Computed values

Formula  Case  Functional  Remark  Result
N on O's site near the interface of amorphous Al2O3 on amorphous InGaZn4O7  2.3 Å into the amorphous Al2O3 from interface 1, at a site bonded to 4 Al  r²SCAN  one site in one model; includes a wider rearrangement of the stack; not converged with the cell's size; the same calculation in HSE06 missed its lab check  defect effective U parameter centered on charge state +4 1.44 eV
non-crystalline In–Ga–Zn oxide with [In]:[Ga]:[Zn] = 1:1:2  O atom (bonded to 2 In and 2 Zn; 2.58 Å from the defect) at an O vacancy with one H 2.1 Å away (charge -1; as H on metal; the missing O was bonded to 2 Ga and 1 Zn; the metals nearest to the vacant site are Ga at 1.4 Å, Ga at 1.4 Å, Zn at 2.1 Å, In at 3.1 Å and Zn at 3.1 Å)  LAK on r2SCAN geometries  such values missed their lab check; a learned potential made the glass; metals trap two of the electrons, and in HSE06 such forms are almost never as stable as charge +1  ¹⁷O quadrupolar coupling constant C_Q 1.56 MHz